- Ge (Fd-3m) with N on 1.85% of the Ge sites (8.1×10²⁰ cm⁻³), periodic array of neutral dopants, at the undoped r2SCAN lattice, no spin-orbit coupling, conduction band edge taken at L: r²SCAN (remark: not checked against measurements; its carriers are neither clearly free nor bound) Γ-valley offset from the conduction band edge in the undoped material -0.061 eV, energy of the Δ valley (0.81 of the way from Γ to X) above the conduction band minimum in the undoped host 0.346 eV
- Ge (Fd-3m) with Sb on 3.12% of the Ge sites (1.4×10²¹ cm⁻³), periodic array of neutral dopants, at the undoped r2SCAN lattice, no spin-orbit coupling, conduction band edge taken at L: HSE06 on r²SCAN geometries (remark: not checked against measurements) Γ-valley offset from the conduction band edge in the undoped material -0.047 eV, doping-induced shift of the Γ valley relative to the conduction band edge 0.037 eV, energy of the Δ valley (0.81 of the way from Γ to X) above the conduction band minimum in the undoped host 0.323 eV, change in E_valley − E_c on doping for the conduction valley at k = 0.81 ΓX -0.053 eV
- crystalline germanium (Fd-3m) with 3.4×10²⁰ cm⁻³ of boron impurities occupying 0.781% of the lattice sites, neutral dopants on a regular lattice, r2SCAN cell of the dopant-free crystal, SOC off, L valley used for the CBM: TASK on r²SCAN geometries (remark: not checked against measurements) Γ-valley offset from the conduction band edge in the undoped material -0.077 eV, doping-induced shift of the Γ valley relative to the conduction band edge -0.002 eV, energy of the Δ valley (0.81 of the way from Γ to X) above the conduction band minimum in the undoped host 0.439 eV, change in E_valley − E_c on doping for the conduction valley at k = 0.81 ΓX 0.007 eV
- N-doped Ge (Fd-3m, 3.12 at.% substitutional N, 1.4×10²¹ cm⁻³), neutral dopants on a regular lattice, r2SCAN cell of the dopant-free crystal, SOC off, L valley used for the CBM: HSE06 on r²SCAN geometries (remark: not checked against measurements; its carriers are neither clearly free nor bound) Γ-valley offset from the conduction band edge in the undoped material -0.047 eV, energy of the Δ valley (0.81 of the way from Γ to X) above the conduction band minimum in the undoped host 0.323 eV